Calculated properties

Compound; Symmetry; Functional; Remark; Result
monoclinic BaCd3Sn2O8; Pm, monoclinic; PBEsol; doubtful; m_h* (harmonic average over directions) 2.424 m0
tetragonal IrCu2Ga; P4/mmm, tetragonal; HSE06; -; "DOS near E_F (about ±0.2 eV) 0.184 states/eV per atom; Fermi velocity averaged over the Fermi surface 8.958 10⁵ m/s; VRH shear modulus G 79.68 GPa; aggregate Young's modulus Y (VRH) 209.3 GPa; elastic tensor component C11 265.2 GPa; elastic tensor component C12 184.1 GPa"